* ZrTiFe2 (space group P4/mmm), Nb atom occupying a Ti lattice site (NbTi), 1 out of 8: r2SCAN meta-GGA electronic density of states near the Fermi level (within about 0.4 eV) 0.649 states/eV per atom
* In6Al7 (space group R-3m): DFT (PBEsol) electronic density of states near the Fermi level (within about 0.4 eV) 0.426 states/eV per atom
* Cu2ZnAlSe4 (space group I-42m), Sn atom occupying an Al lattice site (SnAl), 1 out of 4: r2SCAN+rVV10+SOC electronic density of states near the Fermi level (within about 0.4 eV) 0.449 states/eV per atom
* ZrIrSn (space group P-62c): HSE06 hybrid DFT electronic density of states near the Fermi level (within about 0.4 eV) 0.257 states/eV per atom
* MnAu3Cu4 (space group Pmma), Fe atom occupying a Mn lattice site (FeMn), 1 out of 4: DFT (PBEsol) electronic density of states near the Fermi level (within about 0.4 eV) 0.426 states/eV per atom, spin polarization near the Fermi level -32.16 %, net magnetic moment of the simulation cell (spin only) 15 μ_B, max. atomic spin moment m_s 3.798 μ_B
* La6IrCo (space group R-3): SG4 electronic density of states near the Fermi level (within about 0.4 eV) 1.165 states/eV per atom
* SrScPd2Al (space group I-4m2): r2SCAN+SOC electronic density of states near the Fermi level (within about 0.4 eV) 0.672 states/eV per atom
* TaNb2N3 (space group P-3m1): DFT-LDA electronic density of states near the Fermi level (within about 0.4 eV) 0.210 states/eV per atom